Calculated properties

* the reaction MoI4* → MoI3* + I* on Mo(110) precovered with 10.7 O per nm², 1.12 nm² cell: rev-vdW-DF2 (remark: the layer has a lower arrangement that the search missed; the saddle has no imaginary mode on a rigid slab; the layer rearranges into a higher form than its reference, and a lower one may exist) Mo–I distance in the transition state, breaking bond 3.66 Å, net atomic Bader charges summed over the adsorbate in the transition state 0.19 e, ΔZPE‡ (forward) -0.01 eV
* MoI$_3$(a) → MoI$_2$(a) + I(a) on the Si-terminated (110) face of Mo$_5$Si$_3$: rev-vdW-DF2 (remark: close to its periodic image, so may depend on the cell's size; the barrier may be too low, as DFT didn't follow the whole path) Mo–I distance in the transition state, breaking bond 4.11 Å, transition-state imaginary-mode wavenumber with immobile slab atoms, sign dropped 9 cm-1, net atomic Bader charges summed over the adsorbate in the transition state -0.75 e, ΔZPE‡ (forward) 0.00 eV